DFT results

| crystal | case | theory | remark | lower limit of log10 of the uptake rate on TiN(100) over that on SiO2 (250 °C) | lower limit of log10 of the uptake rate on TiN(100) over that on SiO2 (350 °C) | upper limit of log10 of the uptake rate on TiN(100) over that on SiO2 (250 °C) | upper limit of log10 of the uptake rate on TiN(100) over that on SiO2 (350 °C) |
|---|---|---|---|---|---|---|---|
| clean TiN(100) vs. a-SiO2 with 4.1 OH/nm² | initial uptake of (1-ethyl-1,4-cyclohexadiene)(ethylbenzene)ruthenium after the inhibitor 3-hexyne (100 Pa; a layer with a one-molecule gap in each cell wherever it stays), precursor at 10 Pa | transition-state theory on optB88-vdW//r2SCAN+rVV10 (no better than guessing on published processes) | r2SCAN+rVV10 missed its lab check on sticking probabilities; first steps on ideal surfaces, not a film's selectivity; one patch of a glass that a learned potential made; the limits are for a further step that takes 1 s or no time; the reference surface relaxed to a lower form; the slab has a lower form; this approach missed its lab check on selectivity; uptake on SiO2 is rough; uptake on TiN(100) is rough | -15.1 | -13.5 | -10.6 | -7.7 |